- TiMoGe [#160]: SevenNet-0 (machine-learned potential) elastic constant C11 153.5 GPa, elastic constant C12 131.5 GPa, elastic constant C13 151.7 GPa, elastic constant C33 207.0 GPa, elastic constant C44 42.76 GPa
- TiWNiCu [#99]: PET-OMat-S (machine-learned potential) elastic constant C11 174.1 GPa, elastic constant C12 224.8 GPa, elastic constant C13 164.8 GPa, elastic constant C33 246.4 GPa, elastic constant C44 80.46 GPa
- GaSb [#166]: CHGNet 0.3.0 (machine-learned potential) elastic constant C11 56.35 GPa, elastic constant C12 36.76 GPa, elastic constant C13 38.09 GPa, elastic constant C33 63.97 GPa, elastic constant C44 -6.98 GPa
- CsHfF3 [#221]: PET-OMat-S (machine-learned potential) elastic constant C11 87.65 GPa, elastic constant C12 35.10 GPa, elastic constant C44 -2.91 GPa
- NaAgSe [#129]: r2SCAN elastic constant C11 62.22 GPa, elastic constant C12 25.29 GPa, elastic constant C13 31.94 GPa, elastic constant C33 60.74 GPa, elastic constant C44 -37.90 GPa
- PbSiCSn [#156]: PET-OMat-S (machine-learned potential) elastic constant C11 90.03 GPa, elastic constant C12 38.31 GPa, elastic constant C13 38.93 GPa, elastic constant C33 69.34 GPa, elastic constant C44 -0.23 GPa
- InGaSe3 [R-3c]: SevenNet-l3i5 (machine-learned potential) elastic constant C11 60.21 GPa, elastic constant C12 65.93 GPa, elastic constant C13 24.85 GPa, elastic constant C33 45.55 GPa, elastic constant C44 2.99 GPa
- MoCo2Al [P4/mmm], on the lattice of TiCo2Al: SevenNet-l3i5 (machine-learned potential) elastic constant C11 306.3 GPa, elastic constant C12 161.0 GPa, elastic constant C13 240.6 GPa, elastic constant C33 239.5 GPa, elastic constant C44 91.42 GPa